Within HSE06 ΔSCF on r2SCAN geometries, a Ga atom (with a share of the trapped electrons; neighbours O at 1.88, 1.90 and 1.92 Å; nearest metal Ga at 2.65 Å; 3.6 Å from the defect) at an O vacancy holding one H (charge -1; as H on metal; the missing O was bonded to 1 In and 2 Zn; nearest metals Zn at 1.9 Å, In at 2.2 Å, Zn at 2.4 Å, Ga at 3.0 Å and Zn at 3.5 Å) in InGaZnO<sub>4</sub> in the amorphous state (remark: not checked against measurements; a learned potential made the glass; metals trap two of the electrons, and in HSE06 such forms are almost never as stable as charge +1; without the cell's charged background, about 0.2 eV higher per unit of positive charge) is found to have a Ga 2p core-level binding energy shift relative to the Ga average in the defect-free film of -0.77 eV.
A W<sub>Ga</sub> center in monoclinic Ga<sub>2</sub>O<sub>3</sub> (charge +3, on the Ga site with 6 O at 1.94 to 2.07 Å, atom: Ga with 6 O at 1.89 to 2.24 Å, 3.2 Å from the defect) was studied in PBEsol ΔSCF on r2SCAN geometries (remark: such values missed their lab check, which had only other elements), where its ΔE<sub>B</sub>(Ga 2p) relative to the same site in the perfect lattice equals 1.35 eV and its Ga 2p core-level shift with respect to the site-averaged pristine bulk value equals 1.28 eV.